DFT results

Formula, Symmetry, System, Method, Computed band gap [eV], measured
NbTi5C2N2, C2, +1% biaxial strain in the (001) plane, PBEsol, 0.00, -
copper gallium sulfide, P3m1, "(10-10) biaxial strain, ε∥ = +2%, ε⊥ = 0", r2SCAN, 0.00, "unstrained CuGaS2 (chalcopyrite, I-42d): band gap = 2.4 eV (300 K)"
MgCd3Zn3O7, Cm, [001] axis strained uniaxially by +0.8%, mBJ, 2.02, -
NaGeI3, R3m, -, MS2, 1.08, -